SnIn₄KTe₆ (#164) | r²SCAN+rVV10 | density 6.13 g/cm³ | energy above competing phases 56 meV/atom | cohesive energy 3.00 eV/atom | states at Fermi level 0.24 per eV per atom
ordered Sc₃Ru₄In₀.₈Ga₀.₂ (#1) | r2SCAN meta-GGA | density 8.25 g/cm³ | energy above competing phases 16 meV/atom | cohesive energy 5.45 eV/atom | states at Fermi level 0.61 per eV per atom
Ni₃SrSb₃ (#200) | r2SCAN meta-GGA | density 6.42 g/cm³ | energy above competing phases 192 meV/atom | cohesive energy 3.63 eV/atom | states at Fermi level 0.67 per eV per atom
Zn₅Sr (#191) | r2SCAN meta-GGA | density 6.31 g/cm³ | energy above competing phases 27 meV/atom | cohesive energy 1.76 eV/atom | states at Fermi level 0.33 per eV per atom
NbYBa₂O₆ (#225) | r2SCAN meta-GGA | density 6.06 g/cm³ | cohesive energy 6.56 eV/atom [expt.: density 6.11 g/cm³]
CuLuO₂ (#166) | r2SCAN meta-GGA | density 7.76 g/cm³ | energy above competing phases 31 meV/atom | cohesive energy 6.05 eV/atom
Al₂CaC₂ (#139) | r2SCAN meta-GGA | density 2.88 g/cm³ | energy above competing phases 211 meV/atom | cohesive energy 5.04 eV/atom
GaPtO₂ (#194) | r2SCAN meta-GGA | density 11.00 g/cm³ | energy above competing phases 35 meV/atom | cohesive energy 4.95 eV/atom | states at Fermi level 0.12 per eV per atom
Ba2IrO3 (Immm) | r2SCAN meta-GGA | density 8.17 g/cm³ | energy above competing phases 63 meV/atom | cohesive energy 5.41 eV/atom | states at Fermi level 0.27 per eV per atom
ordered In₀.₇₅Ga₀.₂₅Se₀.₁₂₅S₀.₈₇₅ (#1) | r²SCAN+rVV10 | density 5.03 g/cm³ | energy above competing phases 31 meV/atom | cohesive energy 3.57 eV/atom
AlZn₃Ni₄ (#139) | r2SCAN meta-GGA | density 8.18 g/cm³ | energy above competing phases 7 meV/atom | cohesive energy 3.66 eV/atom | states at Fermi level 0.31 per eV per atom
Sn₃Sr (#166) | r2SCAN meta-GGA | density 6.20 g/cm³ | energy above competing phases 63 meV/atom | cohesive energy 3.28 eV/atom | states at Fermi level 0.41 per eV per atom
CaCl2-type PtO₂ | r2SCAN meta-GGA | density 11.73 g/cm³ | energy above competing phases -171 meV/atom | cohesive energy 4.41 eV/atom [expt.: PtO2 (P-3m1): density 10.2 g/cm³]
Sr2Re2O9 (P4/nmm) | DFT (PBEsol) | density 5.92 g/cm³ | energy above competing phases 12 meV/atom
Al₃Hf₃C₅ (#194) | r2SCAN meta-GGA | density 8.61 g/cm³ | energy above competing phases -4 meV/atom | cohesive energy 6.92 eV/atom | states at Fermi level 0.07 per eV per atom
Hf₃Li₂N₄ (#166) | r2SCAN meta-GGA | density 10.51 g/cm³ | energy above competing phases 38 meV/atom | cohesive energy 6.19 eV/atom | states at Fermi level 0.19 per eV per atom
NiBe₅Te₆ (#131) | r2SCAN meta-GGA | density 5.29 g/cm³ | energy above competing phases 62 meV/atom | cohesive energy 3.47 eV/atom
Bi₂LaSrS₄F₂ (#99) | r2SCAN meta-GGA | density 6.04 g/cm³ | energy above competing phases 47 meV/atom | states at Fermi level 0.24 per eV per atom
Be4Ti2O7 (Cmc21) | r2SCAN meta-GGA | density 3.60 g/cm³ | energy above competing phases 175 meV/atom | cohesive energy 6.29 eV/atom
Nb₄Zr (#12) | r2SCAN meta-GGA | density 8.13 g/cm³ | energy above competing phases 65 meV/atom | cohesive energy 6.19 eV/atom | states at Fermi level 1.51 per eV per atom
ScNiAl2 (P4/mmm) | r2SCAN meta-GGA | density 4.28 g/cm³ | cohesive energy 4.52 eV/atom | states at Fermi level 0.54 per eV per atom
TlBaNbO4 (P212121) | r2SCAN meta-GGA | density 6.20 g/cm³ | energy above competing phases 29 meV/atom | cohesive energy 5.75 eV/atom
Bi₃Li₄ (#71) | vdW-DF3-opt2 | density 6.91 g/cm³ | energy above competing phases 31 meV/atom | states at Fermi level 0.31 per eV per atom
YLa₂Si₆N₁₁ (#100) | r2SCAN meta-GGA | density 4.65 g/cm³ | energy above competing phases -4 meV/atom | cohesive energy 6.17 eV/atom